Computed values

formula & symmetry & case & functional & remark & result \\
\hline
Ga7AlAs8 & F-43m & Cl on As's site, an ordered alloy, on the 16e site with 4 Ga neighbours at a mean 2.46 Å & DD-RSH-CAM & - & nearest-neighbour Cl–Ga distance, charge state +2 2.64 Å; chlorine displacement from the lattice site in the +2 charge state 0.05 Å; nearest-neighbour Cl–Ga distance, charge state 0 2.40 Å; chlorine displacement from the lattice site in the 0 charge state 0.97 Å \\
Ti replacing Sc at the coincidence interface of Al3Sc(111) with O-terminated α-quartz SiO2(0001) & - & one impurity atom per 0.87 nm², near-coincidence match of 3:4 surface cells, in-plane rotation 30°, misfit accommodated by straining SiO2 1.7% and 1.7% & RPBE & not checked against measurements; an idealized interface, with no sites tried inside the SiO2; the partner has distorted; a lower structure may exist & ΔE_seg for the lowest-energy segregation site, bulk Al3Sc substitutional reference (negative = attractive) -0.19 eV \\
hydrogenated a-Si containing 10 atomic percent hydrogen (represented by H12Si108) & - & reaction Si-Si + HCl → Si-Cl + H-Si of one molecule with one Si-Si bond, one site selected for a low TS, d(Si–Si) = 2.33 Å, neighbors: 4 Si (attacked atom), 4 Si (leaving atom), angles to the bond at the leaving atom = 89°, 111°, 134° & transition-state theory on r2SCAN+rVV10 & not checked against measurements; a learned potential made the glass; other bonds change too; some cells of the glass have a lower form; no tunnelling or back reaction & log10 of the reaction rate per bond in s⁻¹ at 400 °C, in equilibrium with the gas at 1 bar 4.8; log10 of the reaction rate per bond in s⁻¹ at 900 °C, in equilibrium with the gas at 1 bar 5.6 \\
neutral Si–O bond hydrolysis in SiH(GeH3)2–OH (SiGe cluster model) in water & - & associative pathway in pure water, 3 extra explicit H2O & B3LYP-D4/C-PCM & this method missed its lab check & ΔG(lower → upper point) at T = 25 °C using the barrier-determining pair from ωB97M-V 98.2 kJ/mol \\
interstitial Ru inside the layer in free-standing monolayer 2H-WSe2 & - & - & r2SCAN+rVV10 & the same atoms are lower as another defect; not checked against measurements & E_f (q = 0) vs. hcp Ru 4.79 eV \\
cubic SrTiO3 (Pm-3m) doped with Cl on 1.23% of the O sites (6.2×10²⁰ cm⁻³) & - & periodic charge-neutral doping, pristine r2SCAN lattice constants, SOC not included & LAK on r2SCAN geometries & not checked against measurements; forms that distort the whole host were lower & E_F − E_C 0.113 eV \\
Si2N2O & Cmc21 & Al on Si's site next to P on Si's site, charge 0 & r2SCAN & such values missed their lab check & initial-state Si 2p core-level binding-energy shift relative to the perfect crystal, averaged over 2 atoms 3.3 Å from the defect center 0.33 eV; initial-state Si 2p core-level binding-energy shift relative to the perfect crystal, averaged over 2 atoms 3.4 Å from the defect center -0.34 eV; initial-state Si 2p core-level binding-energy shift relative to the perfect crystal, averaged over 2 atoms 3.9 Å from the defect center 0.39 eV; initial-state Si 2p core-level binding-energy shift relative to the perfect crystal, averaged over 2 atoms 4.0 Å from the defect center -0.41 eV \\
MgZnO2 (Pmc21) with Si on 6.25% of the Mg sites (1.3×10²¹ cm⁻³) & - & ordered alloy, periodic array of neutral dopants, at the undoped r2SCAN lattice, no spin-orbit coupling & LAK on r2SCAN geometries & not checked against measurements & electron–dopant coupling strength (RMS matrix element × cell volume, Δk = 0.74 Å⁻¹, 1.26 eV from the CB edge) 49 eV Å³ \\